First-principles data

Calculations on the gas-phase ion-pair formation e⁻ + HfCpMe → HfCp⁺ + CH3⁻ + e⁻ with r²SCAN-D4//ωB97X-D3(BJ) (remark: not checked against measurements; a ground state's spin is unsure) yield a thermochemical threshold at 0 K of 9.03 eV.
With LAK ΔSCF on r²SCAN geometries, we obtain for an In atom (with a share of the trapped electrons; neighbours O at 2.14, 2.21, 2.33 and 2.42 Å; nearest metal Zn at 2.57 Å; 2.78 Å from the defect) at interstitial H (charge -1; as a hydroxyl; nearest metals Ga at 2.5 Å, Ga at 2.6 Å, Zn at 2.6 Å, In at 2.8 Å and Ga at 2.8 Å) in amorphous In-Ga-Zn oxide (In:Ga:Zn = 1:2:1) (remark: not checked against measurements; a learned potential made the glass; it may ionize in a larger cell; metals trap two of the electrons, and in HSE06 such forms are almost never as stable as charge +1; without the cell's charged background, about 0.2 eV higher per unit of positive charge) an In 3d chemical shift in binding energy, referenced to the average of all In sites in the defect-free film of -0.84 eV.
Calculations on Mg on Si's site in diamond cubic Si (space group Fd-3m) (charge -1, C3v but nearly Td symmetry, atom: the defect's Mg, with 4 Si as neighbours) with HSE06 at r²SCAN's lattice yield an Einstein frequency along the stiffest axis (all other atoms fixed, 64-site supercell, single k-point) of 308 cm^-1.
Calculations on an N atom (bonded to H and 2 C, and to Al of the surface) of intact adsorbed HNEt2 on amorphous Al2O3 with 7.2 OH per nm² (coverage 0.90 per nm²) with r²SCAN on r²SCAN+rVV10 geometries (remark: one small patch, and a learned potential made the glass; the surface is metastable, as it has a lower form) yield an atoms-in-molecules (AIM) charge on N in the ground state of -1.25 e, a Bader atomic charge q(N) in the core-hole final state, hole charge counted of -1.23 e and an adsorbate's uptake of Bader electrons in response to core ionisation (overstates the charge transfer) of 0.11.
With PBEsol on rescaled r²SCAN geometries, we obtain for a freestanding 1.19-nm-thick (001)-oriented thin film of PtSi (space group Pnma) (16 atomic layers thick, terminated on each side by Si 0.66 Å above the next Pt plane before relaxation, current in the [100] direction at 300 K) (remark: not checked against measurements) a Sharvin conductance per width GSh/W at a Fermi-level offset of -0.2 eV of 4.99 G₀/nm, a Sharvin conductance per width GSh/W at a Fermi-level offset of -0.1 eV of 4.48 G₀/nm, a Sharvin conductance per width GSh/W at a Fermi-level offset of +0.1 eV of 4.39 G₀/nm and a Sharvin conductance per width GSh/W at a Fermi-level offset of +0.2 eV of 5.83 G₀/nm.
Calculations on zirconium-site ruthenium in m-ZrO2 with r²SCAN (remark: the spin is unsure) yield a local magnetic moment on the Ru atom in charge state -1, within its PAW sphere of 0.88 μ_B.
Calculations on the gas-phase reaction Si(NMe2)3(OEt) → Si(NMe2)3(OH) + C2H4 with CCSD(T)//PBE0-D3(BJ) (remark: not checked against measurements) yield a ΔH^‡(298 K), single step of 271.0 kJ mol⁻¹.
Calculations on SrHfO3 with the perovskite structure ((110)-oriented film under -2% biaxial strain, Pnma phase) with DD-PBE0 on r²SCAN+rVV10 geometries (remark: not checked against measurements) yield a calculated bandgap energy of 6.49 eV.
Calculations on the reaction cyclo[CH(SiI2)CHCHCHCH]* → (Cp)* + SiI2* on Ni-terminated δ-Ni2Si(100) (axes b < a < c) with r²SCAN+rVV10//rev-vdW-DF2 (remark: not checked against measurements; a bond is so stretched that an adsorbate may be little more than its pieces) yield an energy of reaction with all species adsorbed separately of 0.26 eV.
With RPBE, we obtain for S at the Mo(110)/TiN(001) coincidence interface (interfacial solute density of one atom per 0.84 nm², 12:10 surface cells in coincidence at 26.2°, TiN side strained by -1.9% and -4.1%) (remark: the same calculation in r2SCAN missed its lab check; an idealized interface, with no sites tried inside the TiN; the fracture surfaces are metastable) a Rice-Wang embrittlement energy per solute atom, signed negative for embrittlers and positive for cohesion enhancers, solute ending up on the TiN fracture surface of 0.83 eV.
With r²SCAN, we obtain for an O atom (bonded to 2 In and 1 Zn; 3.08 Å from the defect) at an O vacancy holding one H (charge +1; as H on metal; the missing O was bonded to 3 In and 1 Ga; nearest metals Ga at 1.9 Å, In at 2.2 Å, In at 2.4 Å, In at 2.6 Å and Zn at 3.3 Å) in amorphous InGaZnO4 of low density (5.53 g/cm³) (remark: not checked against measurements; a learned potential made the glass; includes a lasting rearrangement of the glass; without the cell's charged background, about 0.2 eV higher per unit of positive charge; with the core hole its sign may differ) an initial-state ΔBE(O 1s) vs. the O mean in the defect-free film of -0.27 eV and a defect-induced initial-state shift in the O 1s binding energy of the same atom of 0.00 eV.
Calculations on interstitial titanium in InAl7N8 (space group Cm) (atomically ordered alloy) with DD-RSH-CAM yield a nearest-neighbour Ti–N distance, charge state +4 of 1.83 Å, a nearest-neighbour Ti–N distance, charge state +3 of 1.88 Å, a nearest-neighbour Ti–N distance, charge state +2 of 2.06 Å and a nearest-neighbour Ti–N distance, charge state +1 of 2.20 Å.
With ωB97M-V//PBE0-D3(BJ) in PySCF, we obtain for the gas-phase reaction Cd(NEtMe)2 → CdH(NEtMe) + MeN=CHMe (remark: not checked against measurements) a ΔH^‡(298 K), single step of 167.9 kJ mol⁻¹.
With PBE0-D3(BJ)//ωB97X-D3(BJ), we obtain for the dissociative attachment process e + MoH2Cl → H + MoHCl⁻ in the gas phase (remark: not checked against measurements) a thermochemical threshold at 0 K of 0.59 eV.
Calculations on an ordered monolayer of the amine C4H11N (R-NH2 → RNH2*, R = butyl) on clean copper (100) surface with r²SCAN+rVV10 on rev-vdW-DF2 geometries (remark: not checked against measurements; a small difference, which magnifies errors; at one density or more, not every molecule is bonded to the surface) yield an energy change per molecule added on taking the packing density from 3.94 to 4.51 per nm² (negative if energy is released) of -0.3 eV and an energy change per molecule added on taking the packing density from 4.51 to 5.26 per nm² (negative if energy is released) of -0.6 eV.
Calculations on Cl on Ge's site in diamond-cubic Ge (space group Fd-3m) with r²SCAN yield a N_unpaired (q = +1) of 0.0, a N_unpaired (q = 0) of 1, a N_unpaired (q = -1) of 0.0 and a local magnetic moment on the Cl atom in charge state 0, within its PAW sphere of 0.04 μ_B.
With r²SCAN, we obtain for interstitial O in amorphous In-Ga-Zn oxide (In:Ga:Zn = 3:1:1) (at a site where it rests at charge 0 as a peroxide ion, with O bonded to In at 2.19 Å, In at 2.25 Å, and O bonded to Zn at 2.05 Å, In at 2.23 Å) (remark: a learned potential made the glass; not checked against measurements, and a related check on crystals missed; a single hole may be bound too weakly; one site in one model) an acceptor level (0/−) below Ec of 0.27 eV and an acceptor level (0/−) above Ev of 0.87 eV.
With RPBE, we obtain for the asymmetric 52.2° grain boundary (5 -11 3)/(-5 -9 7) (Σ31) in CsCl-type RuAl (remark: not checked against measurements; a lower structure may exist) a γGB of 1.54 J m⁻².
Calculations on the reaction O-H* + HfCl4 → O-HfCl3* + HCl at a full inhibitor layer of butanoic acid (bound by nPrCOOH + OH* → C4H7O2* + H2O; 3.4 per nm²), less one molecule per cell, on amorphous SiO2 with 4.1 OH per 100 Å² of surface (10 Pa gas pressure, 1.45 nm² cell) with transition-state theory on rev-vdW-DF2//r²SCAN+rVV10 (remark: not checked against measurements; one patch of a glass that a learned potential made; the separated products may be too high; the slab has a lower form; with estimated vibrations) yield an Arrhenius activation energy for desorption of the gaseous product at 250 °C of 0.47 eV and a log10 k_des (k_des in s⁻¹) for the gaseous product at 250 °C of 11.1.
With r²SCAN, we obtain for Rh self-diffusion along the Σ7 (321)[-111] symmetric tilt grain boundary in fcc Rh (remark: this method missed its lab check) a Q along [-111] (formation + migration) of 1.60 eV, a Q along [1-45] (formation + migration) of 1.94 eV and an activation energy in the easiest direction minus the bulk value of -2.10 eV.
With r²SCAN-D4/SMD//B3LYP-D4, we obtain for Si–O bond cleavage in Si(OSiH3)3-OH (a cluster model of SiO2) by HF in aqueous solution (associative pathway, 3 additional explicit waters, etchant concentration 1 mol/L) (remark: this method missed its lab check) a Gibbs free energy change from the separated reactants to the product complex at 25 °C of 13.5 kJ mol⁻¹.
Calculations on an isolated neutral Mg–Sc atom pair (for the lowest-energy unrestricted determinant found) with scalar-relativistic MP2 (remark: less sure, as one determinant describes the pair poorly; unlike r2SCAN's) yield a net unpaired electron count at an internuclear distance of 2.8 Å of 1.
Calculations on the reaction Ti(N(CH3)2)2(NH2)* → Ti(N(CH3)2)(NH2)* + N(CH3)2* on N/Ti-terminated TiN(100) with rev-vdW-DF2 yield a Ti–N distance in the transition state, breaking bond of 3.34 Å, an imaginary frequency of the transition state (magnitude, rigid slab) of 150 cm^-1, a net charge on the adsorbate at the saddle point (Bader partitioning) of -0.54 e and an E_ZPE(TS) − E_ZPE(IS) of -0.01 eV.
Calculations on lone tantalum atom on a free-standing one-layer 1H-NbS2 membrane with one missing S atom in the top face (transition state for permeation through the layer) with rev-vdW-DF2 yield a ΔE_def(sheet) of 3.46 eV.